Task: estimate the PBEsol result for InZr3 in P63/mmc, no. 194 (remark: without LO-TO splitting).
Answer: highest optical phonon frequency at Γ 202 cm-1

Q: What does PET-OMat-S (machine-learned potential) give for GaNi2Pt in I-4m2, no. 119 (remark: without LO-TO splitting)?
A: The highest optical phonon frequency at Γ is 238 cm-1.